Simulation summary

| Formula | Functional | Result |
|---|---|---|
| P63mc CdS(10-10) on I41/amd TbPO4(100) | r²SCAN+rVV10 | work of separation 0.39 J/m²; shortest distance across 2.33 Å; interface dipole 0.42 eV |
| monolayer Sb2Te3 on Ag(111) | r²SCAN+rVV10 | unrelaxed work of separation 0.833 J/m²; spacing 2.638 Å; work function of the contact 4.601 eV; change of vacuum level on adding the sheet -0.355 eV |